Simulation summary

TaSi₂ (tantalum disilicide) (space group No. 180), Au diffusion via vacancies, on Ta's site, paired with a vacancy of Ta, rich limits set by the pure elements or spontaneous vacancies, ignoring other compounds | optB86b-vdW on r2SCAN geometries (remark: the same calculation in r2SCAN missed its lab check; an upper bound; diffusion in real samples may be far faster) | Ea for diffusion, equilibrium cv, Ta-rich 7.99 eV | Ea for diffusion, equilibrium cv, Si-rich 6.63 eV
Al₃Sc (scandium trialuminide) (space group No. 221), Na diffusion via vacancies, on Al's site, paired with a vacancy of Al, rich limits set by the pure elements or spontaneous vacancies, ignoring other compounds | r²SCAN (remark: this method missed its lab check; diffusion in real samples may be far faster) | Ea for diffusion, equilibrium cv, Al-rich 2.58 eV | Ea for diffusion, equilibrium cv, Sc-rich 1.93 eV